We ran RPBE//rev-vdW-DF2 on the reaction Ru(tmm)* → Ru* + tmm* on Ru(10-11) (tmm: trimethylenemethane) (remark: an earlier saddle may be higher) and found that its energy barrier for the surface reaction from the adsorbed initial state is 0.37 eV.
When the reaction Mo((CH3)3CN)2(N(CH3)2)2* → Mo((CH3)3CN)2(CH3NCH2)(N(CH3)2)* + H* on Mo(110) precovered with 4.6 NH per nm² (supercell area of 1.75 nm²) is calculated with RPBE//rev-vdW-DF2 (remark: the reactant is unbound in this method, so this means little), the energy barrier for the surface reaction from the adsorbed initial state is 0.49 eV.